Computed values

We ran scalar-relativistic ωB97M-V on an isolated pair of neutral Tc and Pt atoms (lowest electronic state found, classical scattering by the repulsive part of the potential, by centre-of-mass energy) (remark: not checked against measurements) and found that its momentum-transfer cross section (at 100 eV) is 4.93 Å², its momentum-transfer cross section (at 300 eV) is 3.35 Å², its momentum-transfer cross section (at 1000 eV) is 2.01 Å² and its momentum-transfer cross section (at 3000 eV) is 1.13 Å².
When the reaction O-H* + O-SiHCl2* → (O)2SiHCl* + HCl (later ligand exchange; following O-H* + SiHCl3 → O-SiHCl2* + HCl; the grafted Si is bonded to one O of the surface) on amorphous SiO₂ with an areal OH density of 4.1 groups/nm² (periodic surface cell, 1.45 nm²) is calculated with RPBE//r²SCAN+rVV10 (remark: r2SCAN+rVV10 missed its lab check on barriers; one patch of a glass that a learned potential made), the activation barrier is 1.13 eV, the reverse barrier (from the adsorbed products) is 1.04 eV and the overall barrier (largest rise from any state to a later one, desorption included) is 1.18 eV.
When a two-atom system of uncharged Mg and Y in free space (zero of energy at infinitely separated atoms, lowest electronic state obtained) is calculated with scalar-relativistic PBE0 (remark: not checked against measurements), the interaction energy (3 Å apart) is -0.143 eV.
We ran PBEsol on interstitial O at the coincidence interface of B20 CoSi(001) with TiN(001) (area per solute 0.77 nm², supercell with 4:9 surface cells, rotation angle 0°, in-plane strains in TiN of -2.4% and -2.4%) (remark: the same calculation in r2SCAN missed its lab check; an idealized interface, with no sites tried inside the TiN; the interface was relaxed in a higher electronic state) and found that its Rice-Wang change in the work of separation per solute atom (negative if embrittling) (solute on the TiN fracture surface) is -0.52 eV.
We ran scalar-relativistic LDA on a two-atom system of uncharged Te and Ta in free space (head-on approach along the lowest potential curve found, at the stated c.m. energy) (remark: not checked against measurements) and found that its distance of closest approach (at 300 eV) is 0.991 Å, its distance of closest approach (at 1000 eV) is 0.742 Å and its distance of closest approach (at 3000 eV) is 0.548 Å.
We ran r2SCAN on a Zn atom (bonded to 3 O and 1 H; to 4 O without the defect; 1.85 Å from the defect) at an O vacancy holding two H (charge +2; as one H on metal and a hydroxyl; the missing O was bonded to 1 In, 1 Ga and 2 Zn; nearest metals Ga at 1.9 Å, Zn at 2.0 Å, Zn at 2.2 Å, In at 3.1 Å and Ga at 3.5 Å) in amorphous In-Ga-Zn oxide (In:Ga:Zn = 1:3:6) (remark: such values missed their lab check; a learned potential made the glass) and found that its quadrupole coupling C_Q of ⁶⁷Zn is -27.3 MHz and its field-gradient asymmetry η is 0.59.
When a free-standing (110) film of 8 cation layers cut from polar orthorhombic (Pca21) ZrO2 (polar axis c, with 4 H2O taken up on each face per 37 Å² cell) is calculated with r²SCAN+rVV10 (remark: not checked against measurements; some molecules are loosely bound and turn easily; sensitive to the arrangement of H), the magnitude of the difference between its faces' vacuum levels is 0.00 eV and the change in ionisation energy from the bare film (from the bulk band edge, mean of both faces) is 0.70 eV.
We ran r2SCAN on an In atom (neighbours O at 2.08, 2.10, 2.13, 2.23 and 2.27 Å; nearest metal Ga at 3.04 Å; 2.17 Å from the defect) at an O vacancy (charge +1; the missing O was bonded to 3 In and 1 Zn; nearest metals Zn at 1.8 Å, In at 2.2 Å, In at 2.4 Å, In at 2.5 Å and Zn at 3.0 Å) in am-InGaZnO₄ (remark: a learned potential made the glass; this form is never the stable one in HSE06) and found that its net s spin on the atom (in its PAW sphere) is 0.022 electrons, its net p spin on the atom (in its PAW sphere) is 0.029 electrons and its net d spin on the atom (in its PAW sphere) is 0.015 electrons.
We ran rev-vdW-DF2 on decomposition of surface-bound CHNH to HCN* and H* on Ru/Si-terminated CsCl-type RuSi (110) (remark: this method missed its lab check) and found that its activation barrier from the adsorbed reactant is 1.43 eV.
We ran r2SCAN on Ge on Si's site next to interstitial F in diamond cubic Si in Fd-3m (charge -1) (remark: such values missed their lab check; one k-point can split like atoms by about 0.3 eV; the frozen core may make Si's shifts 10 to 20% too large) and found that its initial-state Si 2p binding-energy shift from the perfect crystal (mean over 3 atoms 6.0 Å from the defect's centre) is -0.37 eV.
We ran transition-state theory on rev-vdW-DF2//r²SCAN+rVV10 on the reaction Mo(C6H6)2 → C12H11Mo* + H* (by C-H scission) on bare cobalt(0001) (10 Pa gas pressure, 0.84 nm² cell) (remark: this method missed its lab check on sticking probabilities; a higher saddle may lie on the way; crowded by its periodic images) and found that its log10 of the reverse rate constant in s⁻¹ (250 °C) is 8.3.
We ran RPBE//rev-vdW-DF2 on CHCHCHC* on Si-terminated HfSi(210) (cell axes b < c < a) (remark: the same calculation in rev-vdW-DF2 missed its lab check) and found that its formation energy (against CH4(g) and H2(g)) is 5.49 eV.